First-principles data

Q: What does PBE give for hexagonal DyH3O3?
A: The maximum local spin moment is 4.853 Bohr magnetons.

Task: estimate the PBE result for HfCo4Al8 in I4/mmm.
Answer: maximum local spin moment 0.000 Bohr magnetons

Q: What does PBEsol+U give for ZnCoF4 in Cmmm?
A: The maximum local spin moment is 2.785 Bohr magnetons.

Task: estimate the WC result for CdNiSi2O6 in C2/c.
Answer: maximum local spin moment 1.604 Bohr magnetons